First-principles data

When BaPb2 in P-3m1 is calculated with r2SCAN+rVV10, the plasmonic FOM (−Re ε/Im ε) at 1064 nm is 0.00, the reflectance at 1064 nm is 46 %, the light transmittance τ_v of a layer of thickness 10 nm under daylight illumination is 20 % and the polarised reflectance contrast ΔR at 1064 nm is 6 points.